Crystal	Case	Functional	Remark	Adsorption free energy in the harmonic approximation at 200 °C and 10 Pa [eV]	Adsorption free energy in the harmonic approximation at 300 °C and 10 Pa [eV]	Adsorption free energy in the harmonic approximation at 400 °C and 10 Pa [eV]
Al(CH₂CHCH₂)Cl₂ adsorbed on the Al/Ir termination of IrAl(110)	-	RPBE//rev-vdW-DF2	the same calculation in rev-vdW-DF2 missed its lab check on binding energies	0.12	0.43	0.74
atomic Br adsorbed on Si-terminated ZrSi2(021) (axes c < a < b)	-	RPBE//rev-vdW-DF2	the same calculation in rev-vdW-DF2 missed its lab check on binding energies	-1.93	-1.73	-1.52
AlH2(hfac) adsorbed on Al-terminated θ-CuAl2(001)	hfac: hexafluoroacetylacetonate	rev-vdW-DF2	this method missed its lab check on binding energies	-1.23	-0.91	-0.61
SiBr₄/C54-TiSi₂(111) (Si-terminated)	-	optB88-vdW//rev-vdW-DF2	the same calculation in rev-vdW-DF2 missed its lab check on binding energies	0.68	0.93	1.18
Al(N(CH₃)₂)Cl₂(ads) on RuAl(100) with outermost Al layer	-	RPBE//rev-vdW-DF2	the same calculation in rev-vdW-DF2 missed its lab check on binding energies	-0.20	0.10	0.39
Al(CH3)3 adsorbed on Ru(10-11)	-	r²SCAN+rVV10//rev-vdW-DF2	the same calculation in rev-vdW-DF2 missed its lab check on binding energies; some starts fell apart, so it may be short-lived	-1.29	-1.01	-0.73
cyclo[CHCHCHCHCHCHCHCH] surface species on copper (111)	-	r²SCAN+rVV10//rev-vdW-DF2	the same calculation in rev-vdW-DF2 missed its lab check on binding energies	-1.20	-0.93	-0.66
SiH₂F₂_ads on molybdenum (321)	-	optB88-vdW//rev-vdW-DF2	the same calculation in rev-vdW-DF2 missed its lab check on binding energies; some starts fell apart, so it may be short-lived	-0.75	-0.50	-0.26
Al(N(CH₃)₂)F₂ fragment on the aluminum/Co-terminated CoAl(110) surface	-	r²SCAN+rVV10//rev-vdW-DF2	the same calculation in rev-vdW-DF2 missed its lab check on binding energies; the slab's lower magnetic state isn't used	-1.00	-0.71	-0.43
SiCl₂_ads on iridium (111)	-	optB88-vdW//rev-vdW-DF2	the same calculation in rev-vdW-DF2 missed its lab check on binding energies	-2.10	-1.83	-1.57
surface-bound SiI₃N(CH₃)₂ on (101̄1)-oriented hexagonal MoSi₂ with silicon termination	-	optB88-vdW//rev-vdW-DF2	the same calculation in rev-vdW-DF2 missed its lab check on binding energies	0.46	0.75	1.03
SiH₃CH₃ bound to the Si-terminated (210) face of TiSi (unit cell with b < c < a)	-	optB88-vdW//rev-vdW-DF2	the same calculation in rev-vdW-DF2 missed its lab check on binding energies	0.14	0.39	0.64
SiH₃OC(CH₃)(CHC(CH₃)(O)) on CoSi(100), mixed Co/Si termination	-	RPBE//rev-vdW-DF2	the same calculation in rev-vdW-DF2 missed its lab check on binding energies; a lower, chelated state may have been missed	0.51	0.83	1.15
SiH₃F* on Si-terminated Mo₃Si(110)	-	r²SCAN+rVV10//rev-vdW-DF2	the same calculation in rev-vdW-DF2 missed its lab check on binding energies	-0.46	-0.21	0.05
SiH₃CH₂CHCH₂ on Si-terminated RhSi(011) (MnP prototype, axes b < a < c)	-	r²SCAN+rVV10//rev-vdW-DF2	the same calculation in rev-vdW-DF2 missed its lab check on binding energies	0.23	0.52	0.81
CH₃NH₂ adsorbed on the Ni/Si termination of NiSi(111)	-	rev-vdW-DF2	this method missed its lab check on binding energies	-0.19	0.05	0.30